Q: What does r²SCAN give for the (10-10) swedenborgite NaBe4SbO7 surface (top layer a half layer of O, then NaBeSbO, from the bulk band edges)?
A: The ionization potential is 7.37 eV.

Q: What does HSE give for the (01-12) surface of rhombohedral YOF [R-3m] (ending in OF over Y, from the bulk band edges)?
A: The ionization potential is 7.56 eV.

Task: estimate the r²SCAN result for the (10-14) surface of MgHfO3 [R-3] (ending in half a plane of O over 2 O and MgHf, from the bulk band edges).
Answer: ionization potential 7.62 eV

Q: What does HSE give for the (102) MnFe(BO3)2 surface [P-1] (top layer O, then O and MnFeB2O2, from the bulk band edges)?
A: The ionization potential is 7.50 eV.

Q: What does HSE give for the (100) MnPt3O6 surface [Cmmm] (top layer a half layer of O, then a half layer of Pt, a half layer of O and MnPtO2, from the bulk band edges)?
A: The ionization potential is 6.31 eV.

Task: estimate the r2SCAN+rVV10 result for the (110) CaSb2F8 surface [C2/m] (top layer F, then F and Sb, from the bulk band edges).
Answer: ionization potential 7.26 eV

Task: estimate the HSE result for the (110) Ba2SmNbO6 surface [Fm-3m] (top layer 2 O, then Ba2SmNbO2, from the bulk band edges) (remark: 4f levels left out).
Answer: ionization potential 6.50 eV

Task: estimate the r2SCAN+U result for the (110) surface of FeSiO3 [C2/c] (ending in O over Fe, from the bulk band edges).
Answer: ionization potential 5.75 eV

Task: estimate the HSE result for the (110) YCu2O4 surface [I41/a] (top layer O, then Y, from the bulk band edges).
Answer: ionization potential 6.24 eV

Task: estimate the HSE result for the (010) SrSe2O5 surface [P-1] (top layer O, then O and O, from the bulk band edges).
Answer: ionization potential 8.05 eV

Q: What does HSE give for the (110) CuBe2GaSe4 surface [I-42m] (top layer Be2Se2, then CuGaSe2, from the bulk band edges)?
A: The ionization potential is 6.07 eV.

Task: estimate the HSE result for the (10-12) CaBe2As2 surface [P-3m1] (top layer As, then Be, from the bulk band edges).
Answer: ionization potential 4.52 eV

Q: What does r2SCAN+U give for the (001) surface of Mg2VO4 [I41/amd] (ending in half a plane of Mg2O4 over V and Mg2O4, from the bulk band edges)?
A: The ionization potential is 4.80 eV.

Task: estimate the r2SCAN+rVV10 result for the (111) surface of K2PdBr4 [P4/mmm] (ending in Br over K2PdBr2, from the bulk band edges).
Answer: ionization potential 6.17 eV

Task: estimate the HSE result for the (10-1) Sr3Ge2As4 surface [P21/c] (top layer Ge, then GeAs, from the bulk band edges).
Answer: ionization potential 4.17 eV

Q: What does HSE give for the (110) surface of Cd3BeTe4 [P-43m] (ending in CdBeTe2 over Te, from the bulk band edges)?
A: The ionization potential is 5.82 eV.

Task: estimate the HSE result for the (101) ordered Hf0.5Zr0.5O2 surface [P-4m2] (top layer O, then O and HfZr, from the bulk band edges).
Answer: ionization potential 8.21 eV

Task: estimate the HSE result for the (010) surface of Mn2VO3(PO4) [Cm] (top layer Mn, then O, from the bulk band edges).
Answer: ionization potential 6.15 eV

Task: estimate the r²SCAN result for the (-111) surface of K2PdS8O26 [P-1] (ending in half a plane of O over O, from the bulk band edges).
Answer: ionization potential 7.71 eV

Task: estimate the HSE result for the (10-10) Y6FeSi2S14 surface [P3] (top layer a half layer of Fe, then S, S, Y and S, from the bulk band edges).
Answer: ionization potential 5.77 eV

Task: estimate the HSE result for the (110) Cu2HgSiSeS3 surface [Cm] (top layer a half layer of Hg, then Se, from the bulk band edges).
Answer: ionization potential 5.48 eV

Q: What does r²SCAN give for the (01-12) surface of Li2(BH4)(NH2) [R-3] (ending in H (out of HN) over half a plane of H, H, N (out of HN) and LiH4, from the bulk band edges)?
A: The ionization potential is 6.17 eV.

Task: estimate the HSE result for the (10-1) surface of monoclinic ErO(OH) (top layer H, then O, from the bulk band edges) (remark: 4f levels left out).
Answer: ionization potential 6.50 eV

Task: estimate the r²SCAN result for the (110) Ta2O5 surface [Pbam] (top layer O, then O and Ta, from the bulk band edges).
Answer: ionization potential 7.66 eV